Calculated properties

1. AlF3, recoiling F atom, α-AlF3 structure, bonded to 2 Al, 176-atom cell at 0 K, kicked about 3° off the line of one of its bonds, away from that neighbour, 29° from pointing at a bonded neighbour, 57° from the c axis, on a line that passes 0.8 Å from the F atom 5.0 Å ahead, one trajectory after a recoil of 39.1 eV: r2SCAN (remark: not checked against measurements) stored energy of the relaxed damage 5.36 eV
2. Mo5Si3 [#140], W5Si3-type, (110)[001] shear, other stress components relaxed: r2SCAN (remark: not checked against measurements) engineering shear strain at peak shear stress 26.3 %
3. amorphous GeSe, reaction Ge-Se + H2O → Ge-OH + H-Se of one molecule with one Ge-Se bond, mean over 2 typical bonds: PBE0-D3(BJ) on r2SCAN+rVV10 geometries (remark: barely checked against measurements; a learned potential made the glass; probably about 0.2 eV too low, to judge by coupled cluster on molecules; many such bonds gave no path; at some sites it includes the molecule's move from another atom, where it may react more easily) activation energy relative to the molecule's lowest-energy state next to the bond 1.39 eV
4. sapphire (Al2O3), Co_i, charge +2, spin 3/2, about Ci symmetry, nucleus: Al with 6 O at 1.83 to 2.01 Å, 3.69 Å from the atom with the most spin, mean of 2 alike: HSE06 (remark: the isotropic part lacks core polarization) smallest-magnitude principal value of the ²⁷Al hyperfine tensor 0.67 MHz, intermediate-magnitude principal value of the ²⁷Al hyperfine tensor 0.78 MHz, principal ²⁷Al hyperfine coupling of largest magnitude 2.15 MHz
5. 4H-SiC [#186], B_Si–F_C complex, 4H, charge state +1, S = 1/2, hexagonal Si and quasi-cubic C sites, approximately C1 symmetry: HSE06 (remark: this charge is never the stable one) sum of B atomic spin populations 0.05 electrons, sum of C atomic spin populations 0.18 electrons, sum of F atomic spin populations 0.11 electrons, sum of Si atomic spin populations 0.67 electrons
6. Al2=O• dangling bond near the a-Al2O3/1L MoS2 interface, 1.6 Å into the amorphous Al2O3 from interface 1, total charge 0, reaction: O-H + H′2 → O-H′ + HH′: r2SCAN+rVV10 + harmonic transition-state theory (remark: one path at one site in one model; an end point may not be fully relaxed; more than one step, with one saddle converged; the path dips below its start; only H's modes are counted; no tunnelling; not checked against measurements) k_H/k_D for the forward reaction at 125 °C 3.6, k_H/k_D for the forward reaction at 400 °C 2.4
7. α-quartz SiO2 [#154], Hf_Si–H_i complex, lowest formation energy configuration for each q: r2SCAN (remark: not checked against measurements) (1+/1-) transition level above the valence band 3.95 eV, d(E_T − E_V)/dp, +1/-1 level 35 meV/GPa, ∂(E_CBM − ε(+1/-1))/∂P 58 meV/GPa
8. first transition state in the aqueous cleavage of the Si-Cl bond of Si(SiH3)3-Cl (a cluster model of silicon after a halogen's etch) by HF, 3 further explicit waters, etchant at 1 mol/L, associative path; at this point: Si-F forms and H transfer: ωB97M-V/SMD//B3LYP-D4 Si-Cl WBO (bond to leaving group) 0.70, IAO charge on the central Si atom 0.26 e, intrinsic atomic orbital (IAO) charge of the departing chlorine -0.46 e, WBI(Si–F, forming) 0.10
9. ferroelectric o-phase (Pca21) Hf0.5Zr0.5O2 (001) layer between two grounded Cu (110) contacts, 8 cation layers thick, ordered alloy, fcc Cu strained to match the film, abrupt interfaces, single domain, polarization relative to cubic fluorite: RPBE on r2SCAN+rVV10 geometries (remark: the same calculation in HSE06 missed its lab check) electron barrier height for polarization directed toward the interface 2.04 eV
10. MoSi2 film grown by thermal ALD from sequential MoCl4 and Si2H6 exposures, in that order, on Si-terminated tetragonal-phase MoSi2(112), doses: 10 Pa for 2 s then 100 Pa for 10 s, with 5 s purges: a mean-field microkinetic model on optB88-vdW//rev-vdW-DF2 (worse than guessing on published processes) (remark: this model missed its lab check; some by-products' volatility is assumed; saturation is unsure, as dense layers rebuild the surface; self-limited growth; the amount may depend on the film's assumed reach) net areal density of Mo atoms added per cycle at 400 °C 11 atoms/nm²
11. Rh-doped Cu(110) (one substitutional dopant, site 3.7 Å below the surface): r2SCAN+rVV10 on rescaled rev-vdW-DF2 geometries (remark: the same calculation in rev-vdW-DF2 missed its lab check on pure metals) substitution energy of Rh for Cu relative to bulk Rh and bulk Cu -0.07 eV
12. clean RuAl(110), ordered monolayer of the carboxylic acid C7H5F9O2 (R-COOH → RCOO* + ½ H2, R = 1H,1H,2H,2H-perfluorohexyl), packing density 2.28 molecules/nm², 2 per supercell: rev-vdW-DF2 (remark: this kind of calculation missed its lab check; r2SCAN+rVV10's magnetism here may be an artefact; such changes were mostly too negative) WF shift vs. uncoated substrate -0.09 eV
13. amorphous mixed oxide of indium, gallium and zinc in the atomic proportions 1:3:6, O atom (bonded to 2 Ga and 1 Zn; 3.42 Å from the defect) at an O vacancy holding one H (charge +1; as H on metal; the missing O was bonded to 1 Ga and 3 Zn; nearest metals Ga at 1.8 Å, Zn at 2.0 Å, Zn at 2.3 Å, Zn at 2.8 Å and Ga at 3.4 Å): r2SCAN (remark: such values missed their lab check; a learned potential made the glass) electric quadrupole coupling constant C_Q of the O-17 nucleus 3.94 MHz, EFG tensor asymmetry 0.84
14. N2H4 adsorbate on Ru(0001) predosed with 1.3 dmbd per square nanometre, 1.59 nm² cell, dmbd: 2,3-dimethylbutadiene: rev-vdW-DF2 closest N(ads)–Ru(surf) contact 2.19 Å, d(N–H) in the adsorbate 1.03 Å, d(N–N) in the adsorbate 1.47 Å
15. 16-formula-unit rock-salt MgO supercell with 2 Sc_Mg and 2 Li_Mg, lowest-energy configuration located, stress-free, space-group symmetry C2/m, a_pc ≤ b_pc ≤ c_pc, clamped single domain at 0 K: PBEsol (remark: not checked against measurements; r2SCAN+rVV10 misses the rise in permittivity seen in real (Be,Mg)O films) dielectric constant along c between fields of ±1 MV/cm 12.9, induced polarization along c at 1 MV/cm 1.06 μC/cm2, dielectric energy density at an applied field of 1 MV/cm in the c direction 0.53 J/cm³
16. bare GaN(10-10), C atom (in C5HF6O2; bonded to O and 2 C) of reacted hexafluoroacetylacetone (enol) (split into C5HF6O2 (on Ga and N) and H (on N)), coverage 1.01 per nm²: PBEsol ΔSCF on r2SCAN+rVV10 geometries (remark: its lab check passed, but had no case like this; other products may be lower) C 1s BE (vs. E_vac of the adsorbate-free surface, one-point calibration to experiment) 291.77 eV